First-principles data

r²SCAN predicts that a hafnium–fluorine defect pair (HfAl–FO) in corundum (Al$_{2}$O$_{3}$) (remark: some electrons of F_O–Hf_Al(-3) may be the host's own; some electrons of F_O–Hf_Al(-4) may be the host's own) has a (−3/−4) charge transition level above the VBM of 7.25 eV.